Computed values

r2SCAN predicts that ZnHg4Se2Te3 (I-4m2) (+0.5% biaxial strain in the (001) plane) has a relative change in the (001) interplanar spacing of -0.679 %. PBEsol predicts that Fe3Ir (P4/mmm) (+3.6% biaxial strain in the (001) plane) has a relative change in the (001) interplanar spacing of -4.274 %. r2SCAN predicts that Ir4La2GeSi3 (P-4m2) (-3.6% biaxial strain parallel to (001)) has a relative change in the (001) interplanar spacing of 3.894 %. r2SCAN predicts that Mn3CrMo4 (P4/mmm) (+2% biaxial strain parallel to (001)) (remark: doubtful) has a relative change in the (001) interplanar spacing of -2.313 %.